First-principles data

| crystal | space group | functional | net magnetization [μB/atom] |
|---|---|---|---|
| La3Co7Pd2 intermetallic | #166 | DFT (r2SCAN) | 0.71 |